[transition-state theory on ωB97M-V//r2SCAN+rVV10 with a CCSD(T) cluster correction] Si0.5Ge0.5(100) (2×1) reconstruction with one H on each atom of the dimers, etch step (*Ge)2Ge(OH)2 + H2O(g) → (*Ge)Ge(OH)3 + *GeH (H2O breaking the Ge-Ge back bond; once the site has reacted with 1 H2O), 1.22 nm² surface cell (remark: r2SCAN+rVV10 missed its lab check on barriers; one random arrangement of the alloy): log10 of the gas-surface reaction rate per open site in s⁻¹ at 1 Torr and 25 °C, gas phase as the initial state = -18.6, log10 of the gas-surface reaction rate per open site in s⁻¹ at 1 Torr and 250 °C, gas phase as the initial state = -9.5, log10 of the gas-surface reaction rate per open site in s⁻¹ at 1 Torr and 600 °C, gas phase as the initial state = -4.6, log10 of the kinetic constant in s⁻¹ for the adsorbed molecule passing over the barrier at 25 °C = -14.6, log10 of the kinetic constant in s⁻¹ for the adsorbed molecule passing over the barrier at 250 °C = -2.8, log10 of the kinetic constant in s⁻¹ for the adsorbed molecule passing over the barrier at 600 °C = 3.5
[transition-state theory on ωB97M-V//r2SCAN+rVV10] Si(111) covered by 1 ML H (one per top Si atom), etch step (*Si)3SiH + HCl(g) → (*Si)2SiHCl + *SiH (HCl breaking the Si-Si back bond), 1.15 nm² surface cell (remark: r2SCAN+rVV10 missed its lab check on barriers): log10 of the gas-surface reaction rate per open site in s⁻¹ at 1 Torr and 25 °C, gas phase as the initial state = -27.0, log10 of the gas-surface reaction rate per open site in s⁻¹ at 1 Torr and 250 °C, gas phase as the initial state = -14.0, log10 of the gas-surface reaction rate per open site in s⁻¹ at 1 Torr and 600 °C, gas phase as the initial state = -7.0, log10 of the kinetic constant in s⁻¹ for the adsorbed molecule passing over the barrier at 25 °C = -19.8
[transition-state theory on HSE06-D3(BJ)//r2SCAN+rVV10 with a ωB97M-V cluster correction] H-covered 4H-SiC(000-1), reaction Al(CH3)3(g) + H* → Al(CH3)2* + CH4(g) (exchange with a surface group; the two bonds swap partners) at a surface C atom, 0.98 nm² cell (remark: not checked against measurements): common logarithm of the reaction rate in s⁻¹ per open site under 1 Torr of reactant gas at 1100 °C = -4.2, common logarithm of the reaction rate in s⁻¹ per open site under 1 Torr of reactant gas at 1350 °C = -3.5, common logarithm of the reaction rate in s⁻¹ per open site under 1 Torr of reactant gas at 1600 °C = -3.0, base-10 log of the elementary-step rate constant, in s⁻¹, from the adsorbed initial state at 1100 °C = 5.2, base-10 log of the elementary-step rate constant, in s⁻¹, from the adsorbed initial state at 1350 °C = 6.0, base-10 log of the elementary-step rate constant, in s⁻¹, from the adsorbed initial state at 1600 °C = 6.6
[transition-state theory on ωB97M-V//r2SCAN+rVV10 with a CCSD(T) cluster correction] OH-terminated α-cristobalite SiO2(101), 4.9 single SiOH/nm², reaction O-MoOCl3* + H2O → O-MoOCl2(OH)* + HCl (co-reactant's ligand exchange; following O-H* + MoOCl4 → O-MoOCl3* + HCl; the grafted Mo is bonded to one O of the surface), 1.63 nm² surface cell (remark: r2SCAN+rVV10 missed its lab check on barriers; the products lie above the transition state): common logarithm of the barrier-crossing frequency per free site, in s⁻¹, from the gas at 1 Torr and 100 °C = 2.8, common logarithm of the barrier-crossing frequency per free site, in s⁻¹, from the gas at 1 Torr and 200 °C = 2.4, common logarithm of the barrier-crossing frequency per free site, in s⁻¹, from the gas at 1 Torr and 300 °C = 2.2, common logarithm of the barrier-crossing frequency per free site, in s⁻¹, from the gas at 1 Torr and 400 °C = 2.0, log10[k(100 °C)/s⁻¹], starting from the adsorbed state = 2.8, log10[k(200 °C)/s⁻¹], starting from the adsorbed state = 4.8
[transition-state theory on HSE06-D3(BJ)//r2SCAN+rVV10 with a CCSD(T) cluster correction] otherwise hydrogen-covered germanium (110) surface, reaction AsH3(g) → AsH2* + H* (dissociative adsorption) at two bonded surface atoms (bare Ge and bare Ge), 1.36 nm² surface cell (remark: r2SCAN+rVV10 missed its lab check on barriers): common logarithm of the barrier-crossing frequency per free site, in s⁻¹, from the gas at 1 Torr and 300 °C = 1.2, common logarithm of the barrier-crossing frequency per free site, in s⁻¹, from the gas at 1 Torr and 400 °C = 1.4, common logarithm of the barrier-crossing frequency per free site, in s⁻¹, from the gas at 1 Torr and 500 °C = 1.5, log10[k(300 °C)/s⁻¹], starting from the adsorbed state = 5.8, log10[k(400 °C)/s⁻¹], starting from the adsorbed state = 6.9, log10[k(500 °C)/s⁻¹], starting from the adsorbed state = 7.6
[transition-state theory on HSE06-D3(BJ)//r2SCAN+rVV10] hydroxylated α-Al2O3(0001) surface (15.3 bridging OH/nm²), etch step *Al + *OH + HF(g) → *Al-F + H2O(g) (HF turning OH into H2O), 1.37 nm² surface cell (remark: not checked against measurements; a lower path may exist): log10 of the gas-surface reaction rate per open site in s⁻¹ at 1 Torr and 250 °C, gas phase as the initial state = -7.6, log10 of the gas-surface reaction rate per open site in s⁻¹ at 1 Torr and 600 °C, gas phase as the initial state = -3.3, log10 of the kinetic constant in s⁻¹ for the adsorbed molecule passing over the barrier at 25 °C = -19.6, log10 of the kinetic constant in s⁻¹ for the adsorbed molecule passing over the barrier at 250 °C = -5.4, log10 of the kinetic constant in s⁻¹ for the adsorbed molecule passing over the barrier at 600 °C = 2.1
[transition-state theory on HSE06-D3(BJ)//r2SCAN+rVV10 with a CCSD(T) cluster correction] otherwise H-terminated Si(001)-(2×1), reaction Si2H6(g) → SiH3* + SiH3* (dissociative adsorption; SiH3 goes to the P atom and SiH3 to the Si atom) at the two atoms of one dimer (bare Si and bare P), 2.36 nm² surface cell (remark: r2SCAN+rVV10 missed its lab check on barriers): common logarithm of the barrier-crossing frequency per free site, in s⁻¹, from the gas at 1 Torr and 400 °C = 0.6, common logarithm of the barrier-crossing frequency per free site, in s⁻¹, from the gas at 1 Torr and 600 °C = 1.1, common logarithm of the barrier-crossing frequency per free site, in s⁻¹, from the gas at 1 Torr and 800 °C = 1.5, common logarithm of the barrier-crossing frequency per free site, in s⁻¹, from the gas at 1 Torr and 1000 °C = 1.7, log10[k(400 °C)/s⁻¹], starting from the adsorbed state = 7.3, log10[k(600 °C)/s⁻¹], starting from the adsorbed state = 8.5